Task: estimate the HSE12 result for a neutral Nb vacancy (VNb) in Mo<sub>5</sub>W<sub>2</sub>Nb (space group I4/mmm) (simulation box of 32 atoms).
Answer: density of electronic states g(E) within roughly 0.4 eV on either side of the Fermi level 0.437 states/eV per atom

Q: What does DFT-LDA give for a neutral La vacancy (VLa) (10-fold site) in La<sub>8</sub>Ge<sub>5</sub>Bi (space group I-4) (simulation box of 28 atoms) (remark: doubtful: the average over energy may be far from the value at the Fermi level itself, and can even change the other way)?
A: The density of electronic states g(E) within roughly 0.4 eV on either side of the Fermi level is 0.649 states/eV per atom.

Task: estimate the HSE06 hybrid DFT result for a Ta atom occupying a vanadium lattice site (Ta_V) in NbVCu2Ge4 (space group P4mm, tetragonal) (1 in 4) (remark: doubtful: the cell isn't fully relaxed).
Answer: density of electronic states g(E) within roughly 0.4 eV on either side of the Fermi level 0.186 states/eV per atom

Q: What does DFT (PBEsol) give for Al<sub>2</sub>Ga<sub>4</sub>N<sub>3</sub>P<sub>3</sub> (space group R3)?
A: The V/N is 15.2 A^3/atom.

Q: What does MS-PBEl give for the (0 1 0) face of Cd<sub>3</sub>PbSe<sub>2</sub>Te<sub>2</sub> (space group Amm2) (t<sub>film</sub> = 10.1 Å)?
A: The valence band maximum below the vacuum level is 5.14 eV.

Q: What does HSE06 hybrid DFT give for a neutral In vacancy in InAl3P3As (space group Cm) (48-atom cell) (remark: doubtful: the moment doesn't fit the electron count, so bands are partly filled on this k-mesh)?
A: The calculated largest gap near E<sub>F</sub> is 1.012 eV, the calculated energy gap between occupied and unoccupied states is 0.000 eV, the net spin magnetization integrated over the cell is 2 μB and the largest atomic spin magnetic moment is 0.457 μB.

Task: estimate the r2SCAN meta-GGA result for the (10-11) face of Co<sub>3</sub>Rh<sub>2</sub> (space group R-3m) (t<sub>film</sub> = 4.5 Å).
Answer: density of electronic states g(E) within roughly 0.2 eV on either side of the Fermi level 0.856 states/eV per atom, spin polarization near the Fermi level -61.34 % and largest atomic spin magnetic moment 2.212 μB

Task: estimate the PET-OMat-S (machine-learned potential) result for Sc3MnNi6Cu6 (space group R3).
Answer: formation energy per atom -0.22 eV atom⁻¹

Q: What does r2SCAN meta-GGA give for the (10-11) face of PtIr<sub>2</sub>Sc<sub>4</sub> (space group R-3m) (t<sub>film</sub> = 3.8 Å)?
A: The average nearest-neighbor distance is 2.552 angstrom, the geometric slab thickness excluding atomic radii is 3.103 angstrom and the minimum distance between any two atoms is 2.501 angstrom.

Task: estimate the MACE-MPA-0 (machine-learned potential) result for OsK<sub>2</sub>CsO<sub>4</sub> (space group I-4m2).
Answer: V/N 20.7 A^3/atom

Task: estimate the optB88-vdW result for the (11-20) face of BaGeAs (space group P-6m2) (t<sub>film</sub> = 9.2 Å).
Answer: WF 3.29 eV

Q: What does BEEF-vdW give for a neutral Al vacancy (VAl) (6-fold site) in Al<sub>5</sub>GaSrBa<sub>4</sub> (space group P-6m2) (33-atom supercell, elemental reference states) (remark: doubtful: it includes the strain energy of another functional's geometry)?
A: The formation enthalpy is 1.49 eV.

Task: estimate the vdW-DF result for ZnAlGaSe4 (space group Imma).
Answer: formation energy per atom -0.68 eV atom⁻¹

Q: What does DFT (PBEsol) give for As substituting for S (AsS) in Ag<sub>4</sub>TeO<sub>4</sub>S (space group P2<sub>1</sub>3) (substituted fraction x = 1/4)?
A: The substitutional energy is 1.82 eV.

Task: estimate the rVV10 result for Se substituting for S (SeS) (site 4 of 5) in TaHf<sub>2</sub>S<sub>5</sub>Te (space group P3m1) (substituted fraction x = 1/20).
Answer: density of electronic states g(E) within roughly 0.4 eV on either side of the Fermi level 0.362 states/eV per atom

Q: What does DFT-LDA give for the (10-11) surface of hexagonal diamond Si (space group P63/mmc) (10.3 Å film, hydrogen-capped)?
A: The valence band maximum below the vacuum level is 4.71 eV.